First-principles data

crystal  space group  case  method  remark  PL band width W(0 K) for electron capture by the +1 state [eV]
elemental silicon  -  yttrium on a lattice site, M_tot = 0 μ_B at q = +1, M_tot = 1 μ_B at q = 0  HSE06  such values missed their lab check  0.03
monoclinic hafnium dioxide  No. 14  iridium incorporated on the hafnium sublattice, M_tot = 0 μ_B at q = +1, M_tot = 1 μ_B at q = 0  HSE06  the spin is unsure; a lower electronic state was found; such values missed their lab check  0.55